Crystal & Symmetry & System & observed & Theory & Remark & Result \\
\hline
rhombohedral AlSb & R-3m, #166 & P = 2 GPa & - & LDA & - & density of states within about 0.2 eV of the Fermi level 0.510 states/eV per atom; mean Fermi velocity 13.71 10⁵ m/s \\
tetragonal TiRu$_{2}$Ir & P4/mmm, #123 & - & - & r²SCAN & - & density of states within about 0.2 eV of the Fermi level 1.004 states/eV per atom; mean Fermi velocity 3.711 10⁵ m/s \\
tetragonal Fe$_{2}$Pt$_{3}$Pd$_{3}$ & P4mm, #99 & - & - & LDA & - & density of states within about 0.2 eV of the Fermi level 1.205 states/eV per atom; spin polarisation near the Fermi level -40.85 %; largest spin moment on one atom 3.225 μB \\
rhombohedral V$_{3}$MoO$_{6}$ & R3, #146 & +0.8% equibiaxial strain in (0001) & - & PBEsol & - & density of states within about 0.2 eV of the Fermi level 0.354 states/eV per atom; spin polarisation near the Fermi level 48.28 %; largest spin moment on one atom 1.231 μB; energy relative to the unstrained cell 1.015 meV/atom; mean in-plane stress, positive in tension 2.206 GPa \\
monoclinic AlBAs$_{2}$ & C2/m, #12 & keeping the AlBSb$_{2}$ lattice & - & r2SCAN+rVV10 & - & density of states within about 0.2 eV of the Fermi level 0.392 states/eV per atom \\
Ag & Fm-3m & - & - & WC & - & density of states within about 0.2 eV of the Fermi level 0.256 states/eV per atom; mean Fermi velocity 14.38 10⁵ m/s \\
orthorhombic VNbTa$_{2}$Si$_{2}$ & Amm2, #38 & P = 6 GPa & - & rSCAN & - & density of states within about 0.2 eV of the Fermi level 0.509 states/eV per atom \\
ErAl2 & Fd-3m & - & ordered moment = 8.3 μB (C15, for Er, neutron diffraction) & WC & - & density of states within about 0.2 eV of the Fermi level 5.274 states/eV per atom; spin polarisation near the Fermi level -90.14 %; largest spin moment on one atom 2.443 μB \\
VSe$_{2}$ & - & two-dimensional (2D) nanosheet & - & vdW-DF & doubtful & density of states within about 0.2 eV of the Fermi level 0.548 states/eV per atom; largest spin moment on one atom 1.307 μB \\
LuLaTe$_{6}$ & - & two-dimensional (2D) nanosheet, under an in-plane biaxial strain of -1.2% & - & PBEsol & - & density of states within about 0.2 eV of the Fermi level 0.219 states/eV per atom; energy relative to the unstrained cell 3.957 meV/atom; mean in-plane stress, positive in tension -2.610 N/m \\
orthorhombic Pb$_{2}$TiNbO$_{6}$ & Pmm2, #25 & - & - & WC & - & density of states within about 0.2 eV of the Fermi level 0.241 states/eV per atom \\
cubic InScO$_{3}$ & Pm-3m, #221 & - & - & PBE & - & density of states within about 0.2 eV of the Fermi level 0.547 states/eV per atom; shear modulus (Hill average) 38.26 GPa; Young's modulus (Hill average) 104.1 GPa; elastic constant C11 229.7 GPa; elastic constant C12 71.20 GPa; elastic constant C44 22.39 GPa \\
cubic ordered Sr$_{0.5}$Ba$_{0.5}$RuO$_{3}$ & Fm-3m, #225 & P = 2 GPa & - & AM05 & - & density of states within about 0.2 eV of the Fermi level 0.692 states/eV per atom; spin polarisation near the Fermi level 8.47 %; largest spin moment on one atom 0.604 μB \\
TaMoS$_{4}$ & - & two-dimensional (2D) nanosheet, under an in-plane biaxial strain of -1.6% & - & optB86b-vdW & - & density of states within about 0.2 eV of the Fermi level 0.497 states/eV per atom \\
orthorhombic ordered NiGe$_{0.5}$Si$_{0.5}$ & Pmm2, #25 & uniaxial strain ε = +2% along [100] & - & PBEsol & - & density of states within about 0.2 eV of the Fermi level 0.321 states/eV per atom; mean Fermi velocity 5.719 10⁵ m/s \\
monoclinic GeSiCSn & Cm, #8 & +1.5% equibiaxial strain in (001) & - & PBE & - & density of states within about 0.2 eV of the Fermi level 0.085 states/eV per atom; energy relative to the unstrained cell 4.026 meV/atom; mean in-plane stress, positive in tension 2.297 GPa \\
tetragonal WCoSi$_{2}$ & P4/mmm, #123 & - & - & r²SCAN & - & density of states within about 0.2 eV of the Fermi level 0.686 states/eV per atom \\
hexagonal Pd$_{2}$Ge & P6$_{3}$/mmc, #194 & - & - & LDA & - & density of states within about 0.2 eV of the Fermi level 0.508 states/eV per atom \\
α-Ti & P63/mmc & -2.4% biaxial strain in the (0001) plane & - & r²SCAN & - & density of states within about 0.2 eV of the Fermi level 0.881 states/eV per atom; mean Fermi velocity 3.088 10⁵ m/s; energy relative to the unstrained cell 14.60 meV/atom; mean in-plane stress, positive in tension -5.692 GPa \\
Pb2ZrNbO6 & Pmm2 & - & - & optB88-vdW & - & density of states within about 0.2 eV of the Fermi level 0.374 states/eV per atom \\
tetragonal Cu$_{2}$OSe & P-4m2, #115 & - & - & r²SCAN & - & density of states within about 0.2 eV of the Fermi level 0.434 states/eV per atom; mean Fermi velocity 4.645 10⁵ m/s \\
Mo2GaC MAX phase & P63/mmc & -3.6% biaxial strain in the (11-20) plane & - & PBEsol & - & density of states within about 0.2 eV of the Fermi level 0.562 states/eV per atom; energy relative to the unstrained cell 39.85 meV/atom; mean in-plane stress, positive in tension -13.10 GPa \\
tetragonal Mg$_{2}$Co$_{3}$Fe$_{3}$C$_{2}$ & P-4m2, #115 & - & - & r²SCAN & - & density of states within about 0.2 eV of the Fermi level 0.613 states/eV per atom; spin polarisation near the Fermi level -50.41 %; largest spin moment on one atom 2.418 μB \\
tetragonal LiAu$_{3}$ & I4/mmm, #139 & - & - & revTPSS & - & density of states within about 0.2 eV of the Fermi level 0.234 states/eV per atom; mean Fermi velocity 10.99 10⁵ m/s \\